Simulation summary

Within r2SCAN+SOC, Mo5Ta3 (P4/mmm, no. 123) is found to have a calculated bandgap energy of 0.00 eV.

Within BEEF-vdW, MnNiSn (Cmcm, no. 63) (remark: doubtful: it includes the strain energy of another functional's geometry) is found to have a formation energy from the elements of -0.11 eV/atom.

CaO4Zn3 (Cm, no. 8) was studied in LAK, where its calculated smallest direct gap equals 1.959 eV.

ordered In0.8Al0.2P0.6Sb0.4 (Imm2, no. 44) was studied in DFT (PBEsol), where its volume equals 27.7 Å3/atom.

Within OFR2, rutile VO2 (P42/mnm) (-1.2% uniaxial strain along [110]) is found to have a calculated bandgap energy of 0.00 eV. In experiments on unstrained VO2 (P21/c), the band gap is 0.6 eV.

B2BaBe2F2NiO6 (P-3, no. 147) was studied in hybrid DFT (HSE06), where its volume equals 10.0 Å3/atom.

Ag3Pt2 (I4/mmm, no. 139) was studied in DFT (PBEsol), where its incompressibility equals 175 GPa.

As4Fe2MoV (Pm, no. 6) was studied in DFT (r2SCAN), where its electronic density of states near the Fermi level (within about 0.2 eV) equals 0.456 states/eV per atom, its electron spin polarization in an energy window around E_F equals -15.74 % and its largest on-site spin moment equals 2.575 μB.